First-principles data

Q: What does PBEsol give for CoPdNi (P3m1)?
A: The E_f is 0.08 eV/atom.

Task: estimate the vdW-DF-C09 result for a (100)-oriented surface of InScO3 (C2/m) (slab thickness = 11.6 Å).
Answer: calculated electronic band gap 1.89 eV

Q: What does PBEsol give for neutral Zn(i) in ZnO (P4_2/mnm) (+3% biaxial (001) strain, 32-atom supercell, O-rich conditions)?
A: The formation energy E_f is 5.01 eV.

Q: What does PBEsol give for Zn(Al) in MgAl2 (I4_1/amd) (+1.5% biaxial strain in the (001) plane, 1/16 doping)?
A: The substitution energy E_sub is -0.04 eV.

Q: What does MACE-MPA-0 (machine-learned potential) give for MgBe3O4 (Cm)?
A: The VRH shear modulus G is 82.84 GPa, the Young's modulus E in the Hill approximation is 214.1 GPa, the maximum phonon frequency at Γ (simulation cell) is 829.0 cm⁻¹, the formation energy referenced to the P63mc phases of BeO and MgO is 132.8 meV/atom, the Poisson's ratio (Voigt–Reuss–Hill average) is 0.292 and the isotropic aggregate V_P is 9.924 km s⁻¹.

Task: estimate the PBE result for Nb(V) in V2CoNiSi2 (P-4m2) (on 1 of 8 sublattice sites) (remark: doubtful).
Answer: density of electronic states g(E) within roughly 0.4 eV on either side of the Fermi level 0.699 states/eV per atom and spin polarization near E_F 43.55 %

Experiment gives Cu (Fm-3m) a mean surface energy of 1.67 J/m² (solid-vapour, used for boundary data at 1065 C).
Task: estimate the EAM (force field) result for a (0001)-oriented surface of hcp Cu (P6_3/mmc) (slab thickness = 6.3 Å).
Answer: surface energy 1.21 J/m^2

Task: estimate the SevenNet-0 (machine-learned potential) result for the (001) surface of Ta4C5 (I4/m) (6.6 Å film).
Answer: surface energy 1.93 J/m^2